Calculated properties

The reaction O-H* + Hf(MeCp)2Me(OMe) → O-Hf(MeCp)2(OMe)* + CH4 (Hf(MeCp)2Me(OMe) = methoxo(methyl)bis(methylcyclopentadienyl)hafnium) at a full inhibitor layer of butylphosphonic acid (bound by BuPO3H2 + OH* → PC4H10O3* + H2O; 3.4 per nm²), less one molecule per cell, on non-crystalline SiO2 with 4.1 surface OH groups per square nanometer (1.45 nm² supercell) was studied in r2SCAN+rVV10 (remark: a spectator ligand has slipped on or left its metal; one patch of a glass that a learned potential made; the slab has a lower form), where its reacting H-C distance at the transition state equals 1.37 Å, its reacting Hf-O distance at the transition state equals 3.63 Å, its reacting O-H distance at the transition state equals 1.25 Å and its reacting Hf-C distance at the transition state equals 2.48 Å.
the surface reaction CHCHCHC_ads → CHCHCH_ads + C_ads on Si-terminated MoSi2(112) in the tetragonal phase was studied in RPBE//rev-vdW-DF2, where its activation barrier relative to the adsorbed reactant equals 1.98 eV.